Simulation summary

We ran r2SCAN on r2SCAN+rVV10 geometries on an Al atom (bonded to 3 Cl, and to O of the surface) of intact adsorbed AlCl3 on TiN(111), with a full layer of O in the places of the next N, and H on one O in three (coverage 1.08 per nm²) (remark: an idealized termination) and found that its Bader charge of Al (ground state) is 2.41 e, its Bader charge of Al (with the core hole, counting its charge) is 2.58 e and its adsorbate's gain of Bader electrons with the core hole (which overstates the charge transfer) is 0.43. We ran harmonic transition-state theory on rev-vdW-DF2 on N₂* → 2 N* on the Si-terminated (111) surface of CoSi₂ (remark: this method missed its lab check on barriers; the surface itself rearranges; a much lower path may exist) and found that its log10 of the forward rate constant in s⁻¹ (200 °C) is -13.3, its log10 of the forward rate constant in s⁻¹ (300 °C) is -9.5, its log10 of the forward rate constant in s⁻¹ (400 °C) is -6.7, its log10 of the backward rate constant in s⁻¹ (300 °C, per site at unit coverages) is 2.2 and its log10 of the reaction probability per collision from the gas (300 °C) is -21.8. We ran rev-vdW-DF2 on the reaction C6H6* → cyclo[CCHCHCHCHCH]* + H* on Si-terminated C54-TiSi2(111) (remark: this method missed its lab check) and found that its activation barrier from the adsorbed reactant is 1.08 eV and its energy of the transition state relative to the gas-phase reactant is 0.61 eV. When CCC* on Ni/Si-terminated NiSi(111) is calculated with rev-vdW-DF2, the shortest bond from adsorbate C to surface Si is 1.82 Å, the shortest bond from adsorbate C to surface Ni is 1.92 Å and the longest C-C bond length within the adsorbate is 1.43 Å.